Computed values

When LiBa2AgTe2F2 (P-4m2) is calculated with HSE06, the magnetic moment is 0.00 Bohr magnetons per atom.
When the (10-10) surface of Rb3RhIrI9 (P-6m2) (against: TiO2) is calculated with band alignment (HSE06, as a correction to r²SCAN+rVV10) (remark: about 0.5 eV less on a face of like energy), the ΔEc vs rutile TiO2 (HSE06, most stable face) is 1.01 eV.
We ran r²SCAN+rVV10 on the (101) surface of Tl2HfO3 (Pnma) and found that its ionization energy is 5.03 eV.
We ran r²SCAN+rVV10 on Sr2GaPbN (P21/m) and found that its ΔEf is -0.76 eV atom⁻¹.
When Zn7GeF16 (Pm) is calculated with r²SCAN+rVV10, the ΔEf is -2.53 eV atom⁻¹.
We ran r²SCAN+rVV10 on Mg9Zn3As4Te6 (P3m1) and found that its bulk modulus is 58 GPa.
When Ba7AgGa5Se15 (P31c) is calculated with r²SCAN+U, at the ground state's structure, the estimated EC − E_5d(Ce³⁺) is 0.65 eV.
When Na3NbSe4 (Fdd2) is calculated with HSE06, the calculated energy gap is 2.54 eV.
We ran r²SCAN on the (116) surface of ZrCo2Al5 (I4/mmm) and found that its surface energy per unit area is 1.92 J/m^2.
When Ti3Sn7O20 (Cmmm) is calculated with HSE06, the calculated energy gap is 3.70 eV.
We ran r²SCAN on the (111) surface of LiMgZrAl (F-43m) and found that its surface energy per unit area is 1.14 J/m^2.
When CoNi2H (P-3m1) is calculated with r²SCAN, the magnetic moment is 0.70 Bohr magnetons per atom.